{"formula": "trigonal AsSe2", "sg": "P-3m1", "xc": "r2SCAN+rVV10", "E_f [eV/atom]": -0.01}